Simulation summary

Li3NbO4 (Pmn21, no. 31) / DFT-r2SCAN / energy above the lowest-energy combination of other phases 21 meV/atom
Br2Ca2CuP (P63/mmc, no. 194) / r2SCAN+rVV10 / theoretical E_P at the smallest direct gap 4.89 eV
GeSbY (Cmcm, no. 63) / r2SCAN+rVV10 / V/N 23.9 Å3/atom
Ca2O4Si (Pna21, no. 33) / DFT-r2SCAN (remark: without LO-TO splitting) / maximum zone-center phonon frequency (no LO-TO splitting) 972 cm⁻¹
L12 PdPt3 / isotropic Eliashberg theory in PBEsol / isotropic Migdal–Eliashberg critical temperature 0.3 K
O25PTa9 (I-4, no. 82) / r2SCAN, of the electrons alone, at long wavelengths / refractive index n 2.113 / birefringence 0.032
monoclinic ScOF (P21/c) / HSE06, of the electrons alone, at long wavelengths / birefringence 0.153 / refractive index n 1.804
Cl6Te (R-3, no. 148) / rev-vdW-DF2 / D_calc 2.97 g/cm³ / energy above the lowest-energy combination of other phases 78 meV/atom